At the rev-vdW-DF2 level, Ti(NH2)F adsorbed on the N/Ti-terminated TiN(100) surface shows a nitrogen–hydrogen bond length in the adsorbate of 1.02 Å.
At the rev-vdW-DF2 level, MoO2(NH)Br adsorbed on Mo/N-terminated β-Mo2N(001) (remark: the program warned about an electronic state) shows a nitrogen–hydrogen bond length in the adsorbate of 1.02 Å and a d_max(Mo-O) within the adsorbate of 1.94 Å.
According to rev-vdW-DF2, Hf(NH)F4 adsorbed on the Hf/N-terminated HfN(100) surface (remark: the program warned about an electronic state) has a nitrogen–hydrogen bond length in the adsorbate of 1.02 Å.